First-principles data

CInV2 (P6_3/mmc, #194)
functional: PBEsol+SOC
density of states within about 0.2 eV of the Fermi level: 0.621 states/eV per atom

Mn7Ni (Pmmm, #47), ε_biax = +1.5% in the (001) plane
functional: SevenNet-0 (machine-learned potential)
volume: 10.9 Å³/atom

AsNiZr (Cmcm, #63), ε_biax = -1.6% in the (001) plane
functional: r2SCAN+D3(BJ)
volume: 16.4 Å³/atom

BiCoSbY6 (P-6, #174), ε_biax = +2% in the (10-10) plane
functional: r2SCAN
remark: doubtful: the average over energy may be far from the value at the Fermi level itself, and can even change the other way
density of states within about 0.2 eV of the Fermi level: 1.213 states/eV per atom

Cl2IKLi2 (I-42m, #121), in the Li2TlICl2 lattice
functional: LDA
remark: doubtful
hole mass (harmonic mean over directions): 1.666 m_e

Ga4IrPtSr2 (Amm2, #38)
functional: HSE06
remark: doubtful: it includes the strain energy of another functional's geometry
energy of formation: -0.72 eV/atom

O6P4S (P2_1/c, #14)
functional: rMGGAC
mean electron mass: 1.53 m_e

RuGaO3 (R-3)
functional: PBEsol
density: 7.135 g/cm³
mean distance to the nearest neighbour: 1.941 Å
lattice constant a: 4.969 Å
lattice constant c: 14.29 Å
mean distance from the Ga site to its 6 nearest neighbours: 2.008 Å